First-principles data

a (131)-oriented orthorhombic ScNiGe3 surface (Cmmm) was studied in PET-MAD, on structures that it relaxed and DFT didn't (remark: on (131), next to Ni and Sc), where its dissociative adsorption energy of H2S with fragments on neighboring sites, relaxed and evaluated with a machine-learned potential equals -1.59 eV.